a bilayer of GaSe-type GaInSe2 (Se-In-Ga-Se from the bottom) on SnSe2 midway between AbC AbbA and AbC BccB stacking (stacking written from the bottom layer up, anion sites capitalized, lattice mismatch fully accommodated by strain) was studied in r²SCAN+rVV10 (remark: not checked against measurements), where its energy relative to AbC AbbA stacking equals 16.18 meV per unit cell, its interlayer spacing d (between the facing atomic planes) equals 3.290 Å and its ΔV (top vacuum − bottom vacuum) equals 309.0 mV.

a bilayer of GaSe-type Ga2SSe (S-Ga-Ga-Se from the bottom) on SnS2 in AbC CaaC stacking (stacking written from the bottom layer up, anion sites capitalized, lattice mismatch fully accommodated by strain) was studied in HSE06-D3(BJ) on r²SCAN+rVV10 geometries (remark: not checked against measurements; sensitive to the layer spacing, which this method didn't relax), where its energy relative to AbC AbbA stacking equals 104.47 meV per unit cell.